Simulation summary

We ran rev-vdW-DF2 on the reaction AlH2(Cp)* → AlH2* + (Cp)* on Al/Ni-terminated NiAl(110) (remark: this method missed its lab check; no saddle was found on the path) and found that its energy of the proposed path's top above the adsorbed reactant is 0.60 eV and its energy of the proposed path's top relative to the gas-phase reactant is -1.47 eV. When the reaction Al(CH3CH(CH2)CH3)2(CH3)* → Al(CH3CH(CH2)CH3)2* + CH3* on Al-terminated Al3Ti(110) is calculated with RPBE//rev-vdW-DF2 (remark: no saddle, as the path falls straight to the products; further bonds break past the saddle; the reactant is unbound in this method, so this means little), the energy of the proposed path's top above the adsorbed reactant is 0.02 eV. When the adsorbed-state conversion of Ti(NH)Cl into Ti(HCl)N on (100)-oriented TiN with nitrogen/titanium surface termination is calculated with RPBE//rev-vdW-DF2 (remark: probably too high; no saddle, and the path may rise further; a reactant or product has no intact minimum), the energy of the proposed path's top above the adsorbed reactant is 2.74 eV. We ran r²SCAN+rVV10//rev-vdW-DF2 on the reaction SiCl3* → SiCl2* + Cl* on Si-terminated MnP-type RhSi(011) (axes b < a < c) (remark: the same calculation in rev-vdW-DF2 missed its lab check; no saddle, as the path falls straight to the products; the top lies below the separated reactants or products) and found that its energy of the proposed path's top above the adsorbed reactant is -0.05 eV. When Rh(CH3CH(CH2)CH3)F2* → RhF2* + CH3CH(CH2)CH3* on the Al/Rh-terminated RhAl(110) surface is calculated with optB88-vdW//rev-vdW-DF2 (remark: the same calculation in rev-vdW-DF2 missed its lab check; no saddle, as the path falls straight to the products), the energy of the proposed path's top above the adsorbed reactant is 1.03 eV. We ran r²SCAN+rVV10//rev-vdW-DF2 on the reaction SiH2N(CH3)2* → N(CH3)2* + SiH2* on Si-terminated C49-TiSi2(021) (axes a < c < b) (remark: the same calculation in rev-vdW-DF2 missed its lab check; no saddle was found on the path) and found that its energy of the proposed path's top above the adsorbed reactant is 0.30 eV. We ran optB88-vdW//rev-vdW-DF2 on CHOH(a) → COH(a) + H(a) on CoAl(110)-Al/Co (remark: the same calculation in rev-vdW-DF2 missed its lab check; no saddle, as the path falls straight to the products) and found that its energy of the proposed path's top above the adsorbed reactant is 0.03 eV. When Al(C2H5)3(ads) → Al(C2H5)2(ads) + C2H5(ads) on mixed-terminated (Al/Ir) IrAl(110) is calculated with rev-vdW-DF2 (remark: this method missed its lab check; a bond is so stretched that an adsorbate may be little more than its pieces; it probably has a faster way to split; no saddle, as the path falls straight to the products; the top lies below the separated reactants or products), the energy of the proposed path's top above the adsorbed reactant is -0.02 eV.